Simulation summary

formula & space group & case & functional & remark & surface energy [J/m²] \\
\hline
tetragonal FeZr3 & No. 123 & (110) face, 4.5 Å film & DFT (LDA) & doubtful: it includes the strain energy of another functional's geometry & 1.70 \\
Mg2Zn3S3Te2 & R3m & (11-20) surface, 8.2 Å film & DFT-r2SCAN & - & 0.37 \\
cubic LiTl & No. 221 & (110) face, 21.7 Å film & r²SCAN+SOC & doubtful & 0.44 \\
hexagonal C3Ca3Se & No. 187 & (11-20) face, 6.1 Å film & DFT-HSE06 & - & 0.94 \\
cubic PoY & No. 225 & (10-10) face, 7.6 Å film & PET-MAD-S 1.6 (machine-learned potential) & - & 0.57 \\
monoclinic Al3Ga2N5 & No. 12 & (010) face, 8.2 Å film & PET-OMat-S (machine-learned potential) & - & 1.05 \\
CaZn3Al & I4mm & (100) surface, 8.3 Å film & DFT-HSE06 & doubtful: it includes the strain energy of another functional's geometry & 0.96 \\
monoclinic PbSe6Sn5 & No. 12 & (010) face, 6.3 Å film & DFT-HSE06 & doubtful: it includes the strain energy of another functional's geometry & 0.51 \\
tetragonal Co4TaTi5 & No. 123 & (110) face, 8.3 Å film & DFT-PBEsol & - & 2.11 \\
monoclinic Cu2InSSe2 & No. 9 & (010) face, 11.7 Å film & DFT-HSE06 & doubtful: it includes the strain energy of another functional's geometry & 0.44 \\
tetragonal Al3Sc5 & No. 123 & (110) face, 8.8 Å film & DFT-r2SCAN & - & 1.33 \\
Li2SrAsH & Cmcm & (100) surface, 6.3 Å film & PET-OMat-S (machine-learned potential) & - & 0.61 \\
orthorhombic TaV5W6 & No. 71 & (001) face, 13.0 Å film & SevenNet-l3i5 (machine-learned potential) & - & 3.35 \\
rhombohedral Nb6Ni7 & No. 166 & (10-11) face, 8.2 Å film & HISS & doubtful: it includes the strain energy of another functional's geometry & 2.76 \\
hexagonal CCaFO3Rb & No. 187 & (11-20) face, 10.2 Å film & HSE12 & doubtful: it includes the strain energy of another functional's geometry & 0.40 \\
tetragonal Si2VZr2 & No. 127 & (100) face, 9.9 Å film & DFT-PBEsol & - & 2.62 \\
tetragonal HfN2Zn & No. 122 & (110) face, 5.0 Å film & DFT-PBEsol & - & 1.74 \\
monoclinic In4S3Se3 & No. 5 & (100) face, 14.7 Å film & DFT-HSE06 & - & 0.31 \\
monoclinic HfO4V & No. 14 & (001) face, 14.6 Å film & CHGNet 0.3.0 (machine-learned potential) & - & 0.63 \\
C14 Ir2Mg & - & (10-10) face, 13.4 Å film & DFT-PBEsol & - & 2.07 \\
orthorhombic Ni3V2 & No. 63 & (100) face, 12.6 Å film & MACE-MPA-0 (machine-learned potential) & - & 2.31 \\
hexagonal IrMg3Y3Zn2 & No. 189 & (10-10) face, 18.5 Å film & DFT-PBEsol & - & 1.17 \\
rhombohedral Ag3AuSe2 & No. 155 & (10-10) face, 6.3 Å film & MS-B86bl & doubtful: it includes the strain energy of another functional's geometry & 0.06 \\
FeCo3Pd3 & Imm2 & (100) surface, 6.6 Å film & DFT-PBEsol & - & 2.27 \\
cubic CuLaRuY & No. 216 & (110) face, 12.2 Å film & r²SCAN+SOC & doubtful: it includes the strain energy of another functional's geometry & 1.00 \\
cubic Al2IrRh & No. 225 & (110) face, 8.4 Å film & DFT-r2SCAN & - & 2.07 \\
Cs2NaMnH6 & P-3m1 & (11-20) surface, 9.3 Å film & MS0 & doubtful: it includes the strain energy of another functional's geometry & 0.25 \\
tetragonal Au4Mg3Zn & No. 123 & (110) face, 6.9 Å film & PET-OMAD-S (machine-learned potential) & - & 0.85 \\
orthorhombic Hf2MoN2Ti & No. 38 & (010) face, 11.2 Å film & DFT-r2SCAN & - & 2.63 \\
triclinic O2V & No. 2 & (010) face, 15.0 Å film & DFT-r2SCAN & - & 0.58 \\
monoclinic CoPtSi2 & No. 4 & (001) face, 9.4 Å film & DFT-PBEsol & - & 1.42 \\
tetragonal Ag8Cr & No. 139 & (001) face, 4.1 Å film & DFT-HSE06 & doubtful: it includes the strain energy of another functional's geometry & 0.91 \\